DFT results

NbWS3Se in P1, triclinic, bromine-for-selenium substitution (next to 2 Nb and 1 W), sublattice concentration 1/4 by rev-vdW-DF2 (remark: doubtful: it includes the strain energy of another functional's geometry) -> energy of substitution -0.58 eV
PdInSn in P3m1, (11-20) surface, 3.4 Å film by PBE -> mean nearest-neighbour distance 2.648 angstrom, slab thickness between the outermost nuclei 1.903 angstrom, minimum atomic pair distance r_min 2.629 angstrom
HfTiTe4 in P-3m1, trigonal by LDA+U -> N(E) within ~0.4 eV of EF 0.355 states/eV per atom
TiTaGeSi3 in C2, monoclinic by PBE -> minimum atomic pair distance r_min 2.544 angstrom
PtNi2 in P21/m, monoclinic, (010) surface, thickness t = 4.0 Å by PBEsol -> net spin moment 0.69 μ_B/atom
AgPd2AuSn2 in P-3m1, (10-10) surface, 16.1 Å film by PBEsol (remark: doubtful: the cells may differ in a second way, such as a distortion that only some of them made, so their differences needn't come from the stated change) -> workfunction 4.61 eV
PbGe7 in P3m1, neutral Pb vacancy, 32-atom cell, Pb-rich by LAK (remark: doubtful: it includes the strain energy of another functional's geometry) -> formation energy -0.07 eV
CuSnO2 in P4mm, tetragonal, 2D sheet, 3 ML by PBE+D3 (remark: doubtful) -> workfunction 4.80 eV